{"compound": "cadmium telluride", "system": "(110) surface, 9.2 Å film", "method": "DFT (r2SCAN)", "electron affinity [eV]": 3.6, "experiment": "CdTe (zinc blende, F-43m): electron affinity 4.28 eV (300 K)"}
{"compound": "chalcopyrite zinc tin phosphide", "space_group": "I-42d, no. 122", "system": "(110) surface, 4.0 Å film", "method": "PBEsol+D3", "electron affinity [eV]": 4.3, "experiment": "ZnSnP2 (chalcopyrite, I-42d): electron affinity 4.25 eV"}
{"compound": "WSSe", "system": "sheet", "method": "DFT (r2SCAN)", "remark": "doubtful", "electron affinity [eV]": 3.5}
{"compound": "ordered InP0.5Sb0.5", "space_group": "P3m1, no. 156", "system": "(11-20) surface, 6.6 Å film", "method": "DFT-PBEsol", "electron affinity [eV]": 4.4}
{"compound": "alpha-cristobalite silica", "space_group": "P4_32_12, no. 96", "system": "(001) surface, 5.3 Å film", "method": "PBE+D3(BJ)", "electron affinity [eV]": 4.6, "experiment": "SiO2 (amorphous): electron affinity 0.9 eV (298 K)"}
{"compound": "HfSnSe4", "space_group": "C2/m", "system": "sheet, 1 layer", "method": "PBE+D3(BJ)", "electron affinity [eV]": 5.2}
{"compound": "cubic potassium antimonide", "system": "(110) surface, 8.9 Å film", "method": "DFT-PBEsol", "electron affinity [eV]": 2.7, "experiment": "K3Sb (cubic, Fm-3m): electron affinity 0.9 eV (p-type photocathode)"}
{"compound": "alpha-lithium antimonide", "system": "(0001) surface, 8.3 Å film", "method": "RPBE+D3", "electron affinity [eV]": 2.0, "experiment": "Li3Sb (hexagonal, P63/mmc): electron affinity 2.9 eV (n-type photocathode)"}
{"compound": "alpha-tin monoxide", "space_group": "P4/nmm, no. 129", "system": "2D sheet, 3 layers", "method": "DFT (LDA)", "electron affinity [eV]": 4.0, "experiment": "SnO (P4/nmm): electron affinity 3.8 eV (printed film about 4 nm thick, UPS)"}
{"compound": "ilmenite NiTiO3", "space_group": "R-3", "system": "(0001) surface, 13.8 Å film", "method": "DFT-PBE", "electron affinity [eV]": 6.8}
{"compound": "rhombohedral antimony selenide", "space_group": "R-3m, no. 166", "system": "2D sheet, 2 layers", "method": "PBEsol+D3(BJ)", "electron affinity [eV]": 5.0, "experiment": "Sb2Se3 (Pnma): electron affinity 4.15 eV"}
{"compound": "alpha-gallium oxide", "system": "(0001) surface, 6.7 Å film", "method": "DFT (r2SCAN)", "electron affinity [eV]": 3.6, "experiment": "Ga2O3 (C2/m): electron affinity 4 eV"}